Calculated properties

Formula	Space group	Method	Result
orthorhombic AsSCl	No. 62	r2SCAN+rVV10	magnetic moment 0.00 Bohr magnetons per atom
tetragonal CoTlO$_{2}$	No. 122	r2SCAN+rVV10	volume 15.2 Å³ per atom